Simulation summary

1. Hf$_2$MoWO$_{10}$ [Cm]: PBEsol cell volume per atom 14 Å³/atom
2. LiZnPTe4 [I-4]: rev-vdW-DF2 (remark: doubtful: the gap is so narrow that the bands may be inverted) electron effective mass m* 0.64 m₀
3. IrCuAl$_4$ (100) [I422], 6.1 Å film: LDA (remark: doubtful: it includes the strain energy of another functional's geometry) surface formation energy 1.7 J m-2
4. quartz-type germanium(IV) oxide (0001), 7.7 Å film: PBEsol IP 8.3 eV
5. W2MoSi6 [C2/m], (100) surface, 17.8 Å film: PBE surface formation energy 2.4 J m-2
6. In$_4$AsPO$_{10}$ [P1], neutral point defect v$_\text{In}$ (site 4 of 4), 32-atom cell: r2SCAN+D4 net μ$_{spin}$ per cell 1 μ_B, highest spin moment of any atom 0.092 μ_B
7. HfTiS$_4$ [P2/m], atomically thin sheet, 2 layers: PBEsol (remark: doubtful) electron effective mass m* 0.50 m₀
8. Co$_3$Ni (110) [P4/mmm], 6.9 Å film: PBEsol surface formation energy 2.9 J m-2
9. In$_3$Se$_2$S [Cm]: LDA (remark: doubtful: the gap is so narrow that the bands may be inverted) directionally averaged hole effective mass (harmonic mean) 0.092 m₀
10. Mg2AlTaO6 [Fm-3m]: revPBE (remark: doubtful) directionally averaged hole effective mass (harmonic mean) 1.439 m₀
11. Li$_2$TaNbS$_6$ [R3]: PBE E$_f$ -1.0 eV per atom
12. tantalum disilicide (101) [I4/mmm], 9.1 Å film: PBE surface formation energy 2.1 J m-2
13. Nb3CN2 [Immm], (010) surface, 8.8 Å film: optB88-vdW near-Fermi-level density of states (DOS, window half-width ≈ 0.2 eV) 0.503 states/eV per atom
14. scandium sesquioxide (0001) [P$\bar{3}$m1], 11.1 Å film: PBEsol surface formation energy 0.6 J m-2
15. bismuthinite (Bi2S3) [Pnma], sheet, 2 layers: HSE06@PBE conduction band minimum below the vacuum level 4.0 eV
16. InAlN$_2$ (010) [Pna2$_1$], 6.6 Å film: r2SCAN conduction band minimum below the vacuum level 4.1 eV
17. RuFe$_2$Ni [P4/mmm]: PET-OMat-S (machine-learned potential) (remark: doubtful: it relaxed to a cell whose proportions differ from the given one's by over 8%) cell volume per atom 12 Å³/atom
18. SnSi$_2$ (101) [I4$_1$/amd], 8.0 Å film, hydrogen-capped: r2SCAN conduction band minimum below the vacuum level 3.6 eV
19. TiNiGeSi (100) [Pmn2$_1$], 5.7 Å film: PBEsol theoretical energy band gap 0.0 eV
20. Zr2Co2PSb [R3m], (11-20) surface, 4.2 Å film: PBE (remark: doubtful: the gap is so narrow that the bands may be crossed or inverted) theoretical lowest direct band-gap energy E$_{dir}$ 0.159 eV
21. Pd$_4$GeSi$_3$ [Pm], point defect Sb$_\text{Si}$ (site 2 of 3), under -3% of biaxial strain in the (010) plane (on the ordered crystal's own axes), 16.7% Sb: LAK near-Fermi-level density of states (DOS, window half-width ≈ 0.4 eV) 0.282 states/eV per atom
22. BaNCSCl (010) [P2$_1$/m], 6.9 Å film: RPBE conduction band minimum below the vacuum level 1.5 eV
23. BeCdSn2P4 [I-4]: PBE+D3 theoretical energy band gap 0.9 eV
24. WMoN$_2$ (11$\bar{2}$0) [P3m1], 5.8 Å film: PBEsol IP 4.2 eV
25. MgCd2Zn2Te5 [R3m], (11-20) surface, 6.7 Å film: PBEsol surface formation energy 0.3 J m-2
26. ScGa2N3 [P3m1], neutral Ga vacancy (site 2 of 4), 48-atom cell: HSEsol (remark: doubtful: the step to a band edge, which was taken from another method's bands, may not hold here) theoretical largest spacing between adjacent energy levels near the Fermi level 1.154 eV, theoretical energy separation between the highest filled and lowest empty states 1.154 eV
27. galena (PbS) [Fm-3m], (001) surface, 11.8 Å film: PBEsol surface formation energy 0.2 J m-2
28. Al$_2$GaAs$_3$ (100) [I$\bar{4}$m2], 4.0 Å film: PBEsol average nearest-neighbor distance 2.404 Å, slab thickness between the outermost nuclei 3.176 Å, shortest interatomic distance 2.397 Å
29. PbCd2SeTe2 [Cm], neutral Cd vacancy (site 4 of 4), 36-atom cell, from the pure elements: LDA energy of formation 1.7 eV
30. Pd$_2$Ni$_5$ [C2/m]: MEAM (force field) K$_0$ 188 GPa
31. 2H-VTe2 [P63/mmc], sheet, 2 layers: LDA DOS at E$_F$ 0.394 states/eV per atom, degree of spin polarisation around E$_F$ -16.02 %, highest spin moment of any atom 0.815 μ_B
32. trirutile cobalt(II) antimonate (100), 7.0 Å film: PBEsol vacuum work function 6.2 eV